Computed values

[r²SCAN] TiNiAl2 [P4/mmm]: ρλ product along the least favorable axis = 13.7 ×10⁻¹⁶ Ω m²
[r²SCAN] PdAs4 [P21/c]: ρλ product along the least favorable axis = 24.9 ×10⁻¹⁶ Ω m²
[r²SCAN] Co2CuSi2 [P4/mbm]: ρλ product along the least favorable axis = 22.4 ×10⁻¹⁶ Ω m²
[r²SCAN] Ta6MoMn5 [Cmmm]: ρλ product along the least favorable axis = 15.9 ×10⁻¹⁶ Ω m²
[r²SCAN] LaZn4 [I4/mmm]: ρλ product along the least favorable axis = 14.0 ×10⁻¹⁶ Ω m²
[r²SCAN] Ni10Ga6B [P-31m]: ρλ product along the least favorable axis = 15.5 ×10⁻¹⁶ Ω m²
[r²SCAN] Zr2Ni2Zn3 [C2/m]: ρλ product along the least favorable axis = 22.6 ×10⁻¹⁶ Ω m²
[r²SCAN] Hf5CN4 [R-3m]: ρλ product along the least favorable axis = 10.3 ×10⁻¹⁶ Ω m²